Calculated properties

Compound & System & Method & Remark & 0 K thermochemical limit for the reaction [eV] \\
\hline
the gas-phase dissociative ionization e⁻ + c-C4H3F5 → C4H3F4⁺ (SMILES F[C]1CC(F)C1(F)F) + F + 2 e⁻ & parent molecule: 1,1,2,2,3-pentafluorocyclobutane & ωB97M-V//ωB97X-D3(BJ) & - & 13.58 \\
gas-phase dissociative ionization e⁻ + NMe3 → NMe2 + CH3⁺ + 2 e⁻ & parent molecule: trimethylamine & CCSD(T)//ωB97X-D3(BJ) & - & 13.11 \\
gas-phase NH3⁺ formation via e⁻ + ScCl3(NH3) → ScCl3 + NH3⁺ + 2e⁻ & - & ωB97M-V//ωB97X-D3(BJ) & not checked against measurements & 11.68 \\
Y(OH)⁺ + OH + 2e⁻ channel in electron ionization of gas-phase Y(OH)2 & - & PBE0-D3(BJ)//ωB97X-D3(BJ) & not checked against measurements & 10.99 \\
the gas-phase dissociative electron attachment e⁻ + SnH(CF3) → Sn(CF3)⁻ + H & - & ωB97M-V//ωB97X-D3(BJ) & not checked against measurements & 0.96 \\
dissociative attachment process e + AlFBr2 → F + AlBr2⁻ in the gas phase & - & B2GP-PLYP-D3(BJ)//ωB97X-D3(BJ) & not checked against measurements & 4.07 \\
the gas-phase dissociative ionization e⁻ + TiF(OH) → TiF + OH⁺ + 2 e⁻ & - & B2GP-PLYP-D3(BJ)//ωB97X-D3(BJ) & not checked against measurements & 18.24 \\
gas-phase dissociative ionization e⁻ + SiHMe3 → SiMe3⁺ + H + 2 e⁻ & - & r2SCAN-D4//ωB97X-D3(BJ) & not checked against measurements & 10.10 \\
gas-phase OH⁺ formation via e⁻ + GeCl(OH)3 → GeCl(OH)2 + OH⁺ + 2e⁻ & - & PBE0-D3(BJ)//ωB97X-D3(BJ) & not checked against measurements & 17.12 \\
gas-phase ion-pair formation e⁻ + Rh(iPr-amd)(CO) → Rh(iPr-amd)⁻ + CO⁺ + e⁻ & iPr-amd: N,N'-diisopropylacetamidinato & PBE0-D3(BJ)//ωB97X-D3(BJ) & not checked against measurements; a ground state's spin is unsure & 16.05 \\
the gas-phase dissociative ionization e⁻ + PMe2(iPr) → PMe(iPr)⁺ + CH3 + 2 e⁻ & - & CCSD(T)//ωB97X-D3(BJ) & not checked against measurements & 10.55 \\
the gas-phase dissociative ionization e⁻ + Mo(CO)4(PMe3) → Mo(CO)4 + PMe3⁺ + 2 e⁻ & - & ωB97M-V//ωB97X-D3(BJ) & not checked against measurements & 9.59 \\
gas-phase dissociative electron attachment e⁻ + Ni(PMe3) → Ni⁻ + PMe3 & - & ωB97M-V//ωB97X-D3(BJ) & not checked against measurements; unsure, as CCSD(T) disagrees; the double hybrid and the other functionals disagree; a ground state's spin is unsure & 0.02 \\
dissociative electron attachment to gas-phase SnHF2 yielding F⁻ and SnHF & - & B2GP-PLYP-D3(BJ)//ωB97X-D3(BJ) & not checked against measurements & 0.08 \\
gas-phase ion-pair formation e⁻ + Mg(NH2)(OtBu) → Mg(OtBu)⁺ (rearranged) + NH2⁻ + e⁻ & - & r2SCAN-D4//ωB97X-D3(BJ) & not checked against measurements & 9.85 \\
gas-phase dissociative ionization e⁻ + VCl3(NHMe) → VCl3 + NHMe⁺ (rearranged) + 2 e⁻ & - & ωB97M-V//ωB97X-D3(BJ) & not checked against measurements & 8.61 \\
gas-phase dissociative electron attachment e⁻ + In(vinyl) → In⁻ + C2H3 & - & CCSD(T)//ωB97X-D3(BJ) & not checked against measurements; an atom's spin-orbit lowering may be too small & 2.28 \\
gas-phase dissociative electron attachment e⁻ + nPr → C2H4 + CH3⁻ & parent molecule: propyl radical & r2SCAN-D4//ωB97X-D3(BJ) & not checked against measurements & 1.20 \\
gas-phase dissociative electron attachment e⁻ + CoCl(tmeda) → Co(tmeda)⁻ (as loosely held pieces) + Cl & tmeda: tetramethylethylenediamine & r2SCAN-D4//ωB97X-D3(BJ) & not checked against measurements & 5.09 \\
the gas-phase ion-pair formation e⁻ + GeH2Et → GeHEt⁺ + H⁻ + e⁻ & - & PBE0-D3(BJ)//ωB97X-D3(BJ) & not checked against measurements & 9.87 \\
gas-phase dissociative ionization e⁻ + ZnMe(nPr) → ZnMe⁺ + nPr + 2 e⁻ & - & B2GP-PLYP-D3(BJ)//ωB97X-D3(BJ) & not checked against measurements & 10.09 \\
dissociative electron attachment to gas-phase InF3 yielding F⁻ and InF2 & - & PBE0-D3(BJ)//ωB97X-D3(BJ) & not checked against measurements & 0.96 \\
gas-phase dissociative electron attachment e⁻ + FeCp(CO) → Fe(CO)⁻ + Cp & - & B2GP-PLYP-D3(BJ)//ωB97X-D3(BJ) & not checked against measurements; spin-contaminated & 2.91 \\
Ni(NH2)⁺ + NH2 + 2e⁻ channel in electron ionization of gas-phase Ni(NH2)2 & - & r2SCAN-D4//ωB97X-D3(BJ) & not checked against measurements & 11.00 \\
the gas-phase dissociative electron attachment e⁻ + MoO2Cl2(NMe3) → MoO2Cl(NMe3) + Cl⁻ & - & ωB97M-V//ωB97X-D3(BJ) & not checked against measurements & -0.42 \\
appearance of Cl⁺ from gaseous ZrH2Cl under electron impact (co-products: ZrH2 + 2 e⁻) & - & r2SCAN-D4//ωB97X-D3(BJ) & not checked against measurements; a structure keeps a stray imaginary mode & 18.32 \\
dissociative attachment process e + SiF2I2 → F + SiFI2⁻ in the gas phase & - & PBE0-D3(BJ)//ωB97X-D3(BJ) & not checked against measurements & 3.18 \\
the gas-phase ion-pair formation e⁻ + SiCl2(OH2) → SiCl(OH2)⁺ + Cl⁻ + e⁻ & - & CCSD(T)//ωB97X-D3(BJ) & not checked against measurements & 7.13 \\
OsH3⁺ formation from gas-phase OsH4 (e⁻ + OsH4 → OsH3⁺ + H + 2e⁻) & - & r2SCAN-D4//ωB97X-D3(BJ) & not checked against measurements & 11.55 \\
gas-phase dissociative electron attachment e⁻ + SiMe2Br2 → SiMeBr2 + CH3⁻ & - & CCSD(T)//ωB97X-D3(BJ) & not checked against measurements & 3.85 \\
dissociative electron attachment to gas-phase IrBr4 yielding Br⁻ and IrBr3 & - & r2SCAN-D4//ωB97X-D3(BJ) & not checked against measurements; a ground state's spin is unsure & -1.24 \\
gas-phase dissociative electron attachment e⁻ + IrCp → Ir⁻ + Cp & - & PBE0-D3(BJ)//ωB97X-D3(BJ) & not checked against measurements & 1.50 \\